1. hexagonal Al4SiC4 in P6_3mc, -3% biaxial strain in the (0001) plane, other dimensions held: r2SCAN-L CBM effective mass 0.35 m_e
2. tetragonal BiSbO4 in I4_1/amd, on the lattice of BiVO4: MS0 (remark: doubtful) CBM effective mass 0.84 m_e
3. trigonal CsHgTlCl6 in P312, +3% uniaxial strain along [11-20], other dimensions held: AM05 CBM effective mass 0.88 m_e
4. orthorhombic SeO3 in Cmcm: HSE06+D3 CBM effective mass 0.72 m_e
5. monoclinic C12H6N2O2S2 in P2_1/c, at 2 GPa: rSCAN (remark: doubtful) CBM effective mass 2.20 m_e
6. triclinic C6H4BrNO2 in P-1, at 1.5 GPa: HSE06+D3 (remark: doubtful) CBM effective mass 1.22 m_e
7. KLaTi2O6 in Amm2: PBEsol (remark: doubtful) CBM effective mass 0.60 m_e
8. trigonal In2AlP2As in P3m1, -0.8% biaxial strain in the (0001) plane: LAK CBM effective mass 0.14 m_e
9. tetragonal Sr4PbO5 in I4/mmm: PBEsol CBM effective mass 0.19 m_e
10. rhombohedral Cs4RbCuSb2 in R-3m, +1% uniaxial strain along [1-100]: GLLB-SC CBM effective mass 0.26 m_e
11. triclinic Mg10N4SeS3 in P1: TM CBM effective mass 0.23 m_e
12. orthorhombic B6NAs5 in Pmm2: TASK CBM effective mass 0.35 m_e
13. orthorhombic Li2CdSiS2Se2 in Fmm2: PBEsol CBM effective mass 0.22 m_e
14. monoclinic C2H5N3O3 in Cc, at 4 GPa: LDA (remark: doubtful) CBM effective mass 2.16 m_e
15. C2H9N4Se4P in Cc: PBEsol+D3 (remark: doubtful) CBM effective mass 1.40 m_e
16. trigonal LaLiCdAs2 in P3m1, +0.75% biaxial strain in the (0001) plane: WC CBM effective mass 0.47 m_e
17. rhombohedral CAl4F6O in R3m: LDA (remark: doubtful) CBM effective mass 2.50 m_e
18. cyclohexasulfur (S), +2.25% biaxial strain in the (0001) plane, other dimensions held: LDA CBM effective mass 0.68 m_e
19. trigonal Hf3Br2Cl4 in P3m1, -1.5% biaxial strain in the (0001) plane: r2SCAN+D3(BJ) CBM effective mass 0.55 m_e
20. tetragonal K2CdSiS4 in I-42m: r2SCAN CBM effective mass 0.30 m_e
21. triclinic Sn2H7N3O2 in P-1: r2SCAN+D3(BJ) (remark: doubtful) CBM effective mass 1.12 m_e
22. KNiO6I in P312, +2.4% uniaxial strain along [0001], other dimensions held: vdW-DF-C09 (remark: doubtful) CBM effective mass 2.83 m_e
23. trigonal InGeP in P3m1, on the lattice of AlGeP: r2SCAN CBM effective mass 0.10 m_e
24. C3F3BrN2S3 in P21/m, on the lattice of C3H3BrN2S3: r2SCAN+D3(BJ) CBM effective mass 2.80 m_e